Simulation summary

We ran HSE06 hybrid DFT on Ge3SiO8 (P3221) and found that its ε∞ is 2.69, its refractive index n is 1.64, its double refraction is 0.021, its sub-gap reflectivity R is 0.059 and its electronic dipole polarizability is 13.7 Å³ per formula unit.

We ran r2SCAN+U and HSE06 on MnZrO4 (P2/c) and found that its ε∞ is 6.07, its ionic dielectric constant ε_ion is 15.9, its refractive index n is 2.46, its double refraction is 0.228, its sub-gap reflectivity R is 0.178 and its electronic dipole polarizability is 9.28 Å³ per formula unit.

When Ba3OS2 (P-3m1) is calculated with HSE06 hybrid DFT, the ε∞ is 4.24, the refractive index n is 2.06, the double refraction is 0.012, the sub-gap reflectivity R is 0.120 and the electronic dipole polarizability is 21.0 Å³ per formula unit.

We ran r2SCAN and r2SCAN+rVV10 on InSe3 (P1) and found that its ε∞ is 8.09, its ionic dielectric constant ε_ion is 4.04, its refractive index n is 2.85, its double refraction is 0.424, its sub-gap reflectivity R is 0.230 and its electronic dipole polarizability is 19.4 Å³ per formula unit.